Simulation summary

A Zn atom (bonded to 4 O; 3.95 Å from the defect) at an O vacancy with one H 2.9 Å away (charge -1; as H on metal; the missing O was bonded to 4 Zn; the metals nearest to the vacant site are Zn at 1.5 Å, Zn at 1.6 Å, Zn at 1.8 Å, Zn at 2.3 Å and Zn at 3.2 Å) in indium zinc oxide (amorphous, 1 In per 2 Zn) was studied in r2SCAN (remark: not checked against measurements; a learned potential made the glass; it may ionize in a larger cell; metals trap two of the electrons, and in HSE06 such forms are almost never as stable as charge +1; without the cell's charged background, about 0.2 eV higher per unit of positive charge; with the core hole its sign may differ), where its initial-state zinc 1s core-electron binding energy minus its mean value in the film without defects equals 0.50 eV and its Zn 1s binding energy shift in the initial-state approximation, relative to the same atom without the defect equals 0.04 eV.

Within r2SCAN molecular dynamics, the recoil ejection of Ir from the surface of bare Ir(111) slab (kick along the outward normal to the Ir atom, which has 9 Ir-Ir bonds to the surface and is outermost, 0.76 nm² cell at 0 K, one trajectory after a recoil of 9.783 eV) is found to have an increase in potential energy at t = 190.19 fs of 8.61 eV and an increase in potential energy at t = 250.19 fs of 8.82 eV.